r2SCAN meta-GGA gives monoclinic Li3N4NbSr2 in C2/c a magnetic moment per atom of 0.00 μ_B/atom.
r2SCAN meta-GGA predicts that trigonal Al3Nb6O11 in P-3m1 has a magnetic moment per atom of 0.00 μ_B/atom.
r2SCAN meta-GGA predicts that LiSrNbS4 in I-4 has a magnetic moment per atom of 0.00 μ_B/atom.
r2SCAN+rVV10 gives monoclinic AuIS2 in C2/m a magnetic moment per atom of 0.00 μ_B/atom.
r2SCAN meta-GGA gives double perovskite AgCs2F6In a magnetic moment per atom of 0.00 μ_B/atom.
HSE06 hybrid DFT gives InAl3P4 in P63mc a magnetic moment per atom of 0.00 μ_B/atom.
r2SCAN+rVV10 predicts that Cs2LaIO6 in P63mc has a magnetic moment per atom of 0.00 μ_B/atom.
HSE06 hybrid DFT gives tetragonal Ba2HfO4 in I4/mmm a magnetic moment per atom of 0.00 μ_B/atom.
r2SCAN meta-GGA gives orthorhombic GeNi3Sc2Si4 in Ibam a magnetic moment per atom of 0.00 μ_B/atom.
r2SCAN meta-GGA predicts that rhombohedral Ba4Mn3O12Si in R-3m has a magnetic moment per atom of 0.15 μ_B/atom.
r2SCAN meta-GGA predicts that tetragonal As2CrFe4Mn in P4/nmm (remark: the magnetic order is undecided) has a magnetic moment per atom of 0.82 μ_B/atom.
r2SCAN+rVV10 predicts that tetragonal AgAl2CuTe4 in I-4 has a magnetic moment per atom of 0.00 μ_B/atom.